{"formula": "ScIn2S4", "sg": "Imma", "case": "substitutional Al on the In site (4-fold site), 1/8 substitution", "xc": "r²SCAN", "lattice constant a [Å]": 7.588, "lattice constant b [Å]": 7.659, "lattice constant c [Å]": 11.14, "mean distance from the doped site to its 4 nearest neighbours [Å]": 2.296, "change in volume per atom [%]": -0.908}
{"formula": "HfTaMn2", "sg": "P4/mmm", "case": "substitutional Zr on the Hf site, 1/8 substitution", "xc": "r²SCAN", "lattice constant a [Å]": 3.091, "lattice constant c [Å]": 6.215, "mean distance from the doped site to its 8 nearest neighbours [Å]": 2.730, "change in volume per atom [%]": 0.197}